With rev-vdW-DF2//r²SCAN+rVV10, we obtain for O2/a-Si2N2O (surface groups per nm²: 1.7 NH2, 3.4 OH, 3.4 NH) (molecularly adsorbed at 0.85 per nm²) (remark: not checked against measurements; one small patch, and a learned potential made the glass; the surface is metastable, as it has a lower form; at best metastable, as a reacted form is lower in r2SCAN+rVV10) an adsorption energy (negative if bound) of -0.13 eV.
Calculations on Ru_In in c-In2O3 (Wyckoff site 8a, coordination number 6 with O ligands, mean distance 2.18 Å, optimal growth conditions for this dopant, elemental-referenced chemical potentials 0 eV (Ru) and -1.94 eV (In)) with r²SCAN with HSE06 band edges (remark: not checked against measurements) yield a formation energy with Fermi level at valence band top (charge +2) of -3.65 eV, a formation energy with Fermi level at valence band top (charge +1) of -1.96 eV and a formation energy with Fermi level in mid gap of -1.04 eV.
With LAK on r²SCAN geometries, we obtain for an O atom (bonded to 1 In, 2 Ga and 1 Zn; 2.91 Å from the defect) at an O vacancy holding one H (charge +1; as H on metal; the missing O was bonded to 3 Ga; nearest metals Ga at 1.7 Å, Ga at 2.7 Å, Zn at 3.2 Å, Ga at 3.3 Å and Zn at 3.5 Å) in amorphous InGaZnO_x (In/Ga/Zn molar ratio 1/2/1) (remark: such values missed their lab check; a learned potential made the glass) a quadrupole coupling C_Q of ¹⁷O of -2.44 MHz.
With RPBE, we obtain for Cl substituting for Mo at the coincidence interface of tetragonal MoSi2(110) with Ti-terminated TiN(111) (one solute atom per 0.71 nm², matched at 4:9 surface cells, rotated by 0.1°, TiN strained by 0.9% and 0.6%) (remark: the same calculation in r2SCAN missed its lab check; an idealized interface, with no sites tried inside the TiN; the conductor would break within itself first) a Rice-Wang change in the work of separation per solute atom (negative if embrittling) (solute on the TiN fracture surface) of -5.08 eV.
Calculations on P42/nmc tetragonal Hf0.5Zr0.5O2, Gd on 6.25% of cation sites, compensating O vacancies on 1.56% of O sites (coherent with the (111) plane of the polar phase at +3% biaxial strain, in its own most stable orientation, one SQS supercell (Hf15Zr15Gd2O63)) with r²SCAN+rVV10 (remark: not checked against measurements; the tetragonal cell is distorted, and is tetragonal only on average) yield a mean optical permittivity of 4.81.
Calculations on the (C_O–C_O) defect complex in beta-Ga2O3 [C2/m] (defect charge +2, O site with CN = 3, host d(O–Ga) = 1.84–1.94 Å) with r²SCAN (remark: such values missed their lab check) yield an initial-state O 1s binding-energy shift from the perfect crystal (one atom 4.2 Å from the defect's centre) of 0.89 eV.
Calculations on perovskite SrTiO3 with 1 Y for Ti and 1 Ta for Ti in 8 formula units (lowest arrangement found, stress-free, space group P1) with r²SCAN+rVV10 (remark: not checked against measurements) yield a mean bond length of Y of 2.176 Å, a shortest bond of Y of 2.161 Å, an effective coordination number of Y of 6, a largest displacement of Y from its ideal site of 0.05 Å and a largest displacement of O from its ideal site of 0.51 Å.
With r²SCAN, we obtain for an O atom (bonded to 2 Ga and 1 Zn; 3.10 Å from the defect) at an O vacancy holding one H (charge +1; as H on metal; the missing O was bonded to 3 In and 1 Ga; nearest metals Ga at 1.9 Å, In at 2.5 Å, In at 2.5 Å, In at 2.6 Å and Ga at 3.3 Å) in low-density a-InGaZnO4 (ρ = 5.53 g/cm³) (remark: not checked against measurements; a learned potential made the glass; without the cell's charged background, about 0.2 eV higher per unit of positive charge; with the core hole its sign may differ) an initial-state O 1s binding-energy shift (relative to its element's mean in the defect-free film) of 0.12 eV and an initial-state O 1s binding-energy shift (relative to the same atom without the defect) of -0.04 eV.
Calculations on a Cl atom (in Cl2Si; bonded to Si) of reacted SiHCl3 (split into Cl2Si (on Ru), H (on Ru) and Cl (on Ru)) on bare Ru(0001) slab (surface concentration Γ = 0.99 nm⁻²) with RPBE ΔSCF on r²SCAN+rVV10 geometries (remark: not checked against measurements; other products may be lower) yield a core-level Cl 2p3/2 binding-energy shift (relative to Cl bonded to Si in gaseous SiHCl3, after adding the adsorbate-free surface's work function) of -2.76 eV.
With ωB97M(2)//PBE0-D3(BJ), we obtain for the gas-phase reaction BH2(NEtMe) → BH3 + MeN=CHMe (remark: not checked against measurements; the saddle lies below the separated products) an activation enthalpy at 298 K (one step) of 210.6 kJ/mol.
Calculations on the reaction Mo(CO)6 → Mo(CO)5* + CO on Cu2O(100) with 5.6 bridging OH per nm² (a model of copper's native oxide) (1.43 nm² cell) with r²SCAN+rVV10 yield a Bader charge of the reacting O atom at the transition state of -1.16 e, a Bader charge of the reacting Mo atom at the transition state of 1.49 e and a Bader charge of the reacting C atom at the transition state of 0.92 e.
With r²SCAN+rVV10//rev-vdW-DF2, we obtain for *CH3CCH2 → *CH3CCH + *H over Mo(110) (remark: not checked against measurements) a reaction energy (each species adsorbed separately) of -1.29 eV.
With HSE06 on r²SCAN geometries, we obtain for an O atom (bonded to 3 Ga; to 4 Ga without the defect; 3.34 Å from the defect) at an O vacancy holding one H (charge +1; as H on metal; the missing O was bonded to 2 Ga and 1 Zn; nearest metals Ga at 1.9 Å, Ga at 2.0 Å, Ga at 3.2 Å, Ga at 3.3 Å and Zn at 3.5 Å) in amorphous Ga-Zn-O with Ga:Zn = 5:1 (remark: such values missed their lab check; a learned potential made the glass) a quadrupole coupling C_Q of ¹⁷O of -3.38 MHz.
Calculations on the reaction Si-C + NH3 → Si-NH2 + H-C of one molecule with one Si-C bond in a-SiCN:H with 39 at.% H (modeled as Si36N22C28H54) (scission of one 1.92 Å bond chosen for its low-lying transition state, with 2 N and 2 C around the attacked silicon and 1 H and 3 Si around the leaving carbon, whose other bonds lie 93°, 102° and 146° from it) with r²SCAN on r²SCAN+rVV10 geometries (remark: not checked against measurements; the glass is a bond-switching model) yield an energy of the molecule beside the bond before it reacts (relative to the free gas and the empty glass) of -0.26 eV.
Calculations on a C atom (in C4H12NSi; bonded to 3 H and N; one of 2 alike) of reacted SiMe2(NMe2)2 (split into C4H12NSi (on Hf and O) and C2H6N (on Hf)) on clean (-111) face of HfO2 in the monoclinic phase (surface concentration Γ = 0.76 nm⁻²) with HSE06 ΔSCF on r²SCAN+rVV10 geometries (remark: its lab check passed, but had no case like this; other products may be lower) yield a core-level C 1s binding energy (from the vacuum level of the adsorbate-free surface, calibrated to one measured line) of 291.33 eV.
Calculations on the reaction SiBrI* → SiBr* + I* on Si/Ti-terminated C54-TiSi2(131) (axes a < b < c) with harmonic transition-state theory on optB88-vdW//rev-vdW-DF2 (remark: the same calculation in rev-vdW-DF2 missed its lab check on barriers; a bond is so stretched that an adsorbate may be little more than its pieces; a lower path, on which other bonds change too, may exist; the barrier may be far too high, as the path may not begin at the reactant's lowest pose; the path may not begin at the reactant's pose) yield a log10 of the forward rate constant in s⁻¹ (200 °C) of 2.0, a log10 of the forward rate constant in s⁻¹ (300 °C) of 4.0 and a log10 of the forward rate constant in s⁻¹ (400 °C) of 5.3.
Calculations on the reaction Si-H* + SiH3(NSi2H6) → Si-NSi2H6* + SiH4 on silicon (100) surface, 2×1 dimer reconstruction, with one hydrogen atom on each dimer atom (cell footprint 1.18 nm², gas pressure set to 10 Pa) with transition-state theory on optB88-vdW//r²SCAN+rVV10 (remark: r2SCAN+rVV10 missed its lab check on sticking probabilities; the saddle covers only part of the step; with estimated vibrations) yield a log10 of the net rate per site in s⁻¹, ignoring competing reactions (150 °C) of -16.0, a log10 of the net rate per site in s⁻¹, ignoring competing reactions (250 °C) of -13.3, a log10 of the net rate per site in s⁻¹, ignoring competing reactions (350 °C) of -11.5 and a log10 of the net rate per site in s⁻¹, ignoring competing reactions (450 °C) of -10.1.
Calculations on diffusion of Ga-site Ca via Ga vacancies in gallium nitride (GaN) (path: the lowest for long-range travel within one plane, charge -4) with HSE (remark: the pair may not be bound; not checked against measurements) yield a migration barrier of 2.25 eV.
With ωB97M-V//r²SCAN+rVV10, we obtain for the reaction N-H* + Hf(OMe)4 → N-Hf(OMe)3* + MeOH (first ligand exchange) on β-Si3N4(0001) with 6.0 NH2 and 6.0 NH per nm² (1.50 nm² cell) (remark: r2SCAN+rVV10 missed its lab check on barriers) an activation barrier (from the adsorbed state) of 0.87 eV, a transition-state energy (relative to the separated reactants) of -0.37 eV, a reverse barrier (from the adsorbed products) of 0.36 eV and an overall barrier (largest rise from any state to a later one, desorption included) of 1.35 eV.
Calculations on Sb on In's site in wurtzite InN [P63mc] (charge +2, no free-carrier scattering, 1e20 defects/cm³, averaged over directions) with HSE06 (partly with r²SCAN force constants) + T-matrix and Boltzmann transport (remark: the same calculation in r2SCAN missed its lab check on dopants that give free carriers) yield a lattice thermal conductivity at 300 K (with only the defect's mass change) of 131 W/(m K).
With r²SCAN, we obtain for a Ga atom (neighbours O at 1.82, 1.86 and 1.94 Å; nearest metal Zn at 2.96 Å; 1.9 Å from the defect) with the most spin in its sphere at an O vacancy (charge +1; the missing O was bonded to 2 Ga and 1 Zn; nearest metals Ga at 1.9 Å, Zn at 2.0 Å, Ga at 2.2 Å, Ga at 3.2 Å and Ga at 3.5 Å) in amorphous Ga-Zn-O with Ga:Zn = 2:1 (remark: a learned potential made the glass; this form is never the stable one in HSE06) a net s spin on the atom (in its PAW sphere) of 0.141 electrons, a net p spin on the atom (in its PAW sphere) of 0.124 electrons and a net d spin on the atom (in its PAW sphere) of 0.005 electrons.
With r²SCAN ΔSCF on r²SCAN+rVV10 geometries, we obtain for an Al atom (bonded to 3 C, and to Si and Co of the surface) of intact adsorbed AlMe3 on uncovered (111) face of CoSi2 with a terminal silicon–cobalt–silicon trilayer (surface concentration Γ = 0.91 nm⁻²) (remark: its lab check passed, but had no case like this; its calibration, in a metal, may not carry over; at best metastable, as a reacted form is lower) a core-level Al 2p3/2 binding energy (from the Fermi level, calibrated to one measured line) of 72.51 eV.
With scalar-relativistic LDA, we obtain for an isolated pair of neutral Br atoms (lowest electronic state found, relative to the separate atoms) (remark: not checked against measurements) an interaction energy (0.7 Å apart) of 609.8 eV, an interaction energy (0.8 Å apart) of 364.9 eV, an interaction energy (0.9 Å apart) of 231.0 eV, an interaction energy (1 Å apart) of 150.8 eV, an interaction energy (1.1 Å apart) of 99.25 eV and an interaction energy (1.2 Å apart) of 64.71 eV.
With PBE0-D3(BJ)//ωB97X-D3(BJ), we obtain for the gas-phase dissociation CHF2CHF → CHF=CHF + F (parent molecule: 1,2,2-trifluoroethyl radical) (remark: not checked against measurements) a bond dissociation energy at 0 K of 2.50 eV.
Calculations on the gas-phase electron-impact ion-pair formation Si2H4 + e⁻ → SiH2⁺ + SiH2⁻ + e⁻ (parent molecule: disilene) with B2GP-PLYP-D3(BJ)//ωB97X-D3(BJ) (remark: not checked against measurements) yield a thermochemical threshold energy at 0 K of 10.51 eV.
Calculations on the gas-phase dissociative electron attachment e⁻ + HfCp(OH) → Hf(OH)⁻ + Cp with CCSD(T)//ωB97X-D3(BJ) (remark: not checked against measurements) yield a thermochemical threshold energy at 0 K of 4.32 eV.
With r²SCAN ΔSCF on r²SCAN+rVV10 geometries, we obtain for a C atom (in C6H14NSi; bonded to 3 H and C; one of 4 alike) of reacted SiH3(NiPr2) (split into C6H14NSi (on Ir and O), 2 × H (on Ir) and OH (with O from the slab, with no bond to the surface)) on p(2×2)-O/Ir(111) (0.25 ML, fcc hollow) (surface concentration Γ = 0.98 nm⁻²) (remark: its lab check passed, but had no case like this; other products may be lower) a core-level C 1s binding energy (from the Fermi level, calibrated to one measured line) of 283.69 eV.
With PBEsol + dilute-defect thermodynamics, we obtain for antisite vanadium on the Si sublattice in vanadium silicide (VSi2) [P6222] (remark: not checked against measurements) an effective (Arrhenius) formation energy at 300 °C (stoichiometric crystal) of 2.09 eV, an effective (Arrhenius) formation energy at 300 °C (0.2 at.% excess Si) of 5.25 eV and an effective (Arrhenius) formation energy at 300 °C (0.2 at.% excess V) of 0.00 eV.
With transition-state theory on r²SCAN+rVV10, we obtain for the reaction HfCl4 → HfCl3* + Cl* at a full inhibitor layer of 3-hexyne (bound by hexyne → C6H9* + ½ H2; 3.4 per nm²), less one molecule per cell, on W(110) (clean surface) (cell footprint 1.48 nm², gas pressure set to 10 Pa) (remark: not checked against measurements; from a constrained structure, not a true saddle; the top may be a constrained point on the way into the layer; with estimated vibrations) a Arrhenius activation energy of the reaction from the adsorbed state (250 °C) of 0.15 eV, a log10 of the prefactor of the reaction from the adsorbed state in s⁻¹ (250 °C) of 12.1, a log10 of the rate constant of the reaction from the adsorbed state in s⁻¹ (250 °C) of 10.7, a log10 of the reverse rate constant in s⁻¹ (250 °C) of -2.3 and a log10 of the reaction probability per collision (250 °C) of -1.0.
Calculations on Ca-Si co-doped wurtzite GaN with 12.5% Ca and 12.5% Si on the cation sites (zero stress, single Ga36Ca6Si6N48 SQS, homogeneous polarization switching via the nonpolar h-BN-like phase) with GGA-PBEsol (remark: the same calculation in r2SCAN+rVV10 missed its lab check; real films switch at far lower fields) yield an intrinsic coercive field from the path's steepest slope (forward) of 39.3 MV/cm and an intrinsic coercive field from the path's steepest slope (backward) of 40.2 MV/cm.
With HSE, we obtain for a Si dangling bond (backed by three Si, a centre of the Pb family) near the interface of Si2N2O on Si(001) (0.9 Å into the Si from interface 1) (remark: one site in one model; this method missed its lab check) an isotropic Si-29 hyperfine coupling of the atom with the most spin (charge state 0) of -267.2 MHz.
With r²SCAN-D4/SMD//B3LYP-D4, we obtain for the solution reaction H2O + SiF3(OB(OH)2) → B(OH)3 + SiF3(OH) (solvent: water) (1 M undissociated species in pure water, implicit solvent only) (remark: checked against only a few measurements) a Gibbs energy of reaction at 25 °C of -15.1 kJ/mol.